## LuNi4Sn (F-43m), +1% biaxial strain parallel to (001)
GGA-PBEsol results
density of states within about 0.2 eV of the Fermi energy: 0.849 states/eV per atom
strain energy E_s: 1.548 meV/atom
mean in-plane stress (negative in compression): 1.882 GPa

## ZrTiSi2 (Pmmn)
GGA-PBE results
density of states within about 0.2 eV of the Fermi energy: 0.435 states/eV per atom

## Ba2BiTaO6 (P4/mmm), at p = 5 GPa
GGA-PBE results
remark: doubtful
density of states within about 0.2 eV of the Fermi energy: 0.089 states/eV per atom

## PdIn3 (P6_3/mmc)
r²SCAN results
remark: doubtful
density of states within about 0.2 eV of the Fermi energy: 0.416 states/eV per atom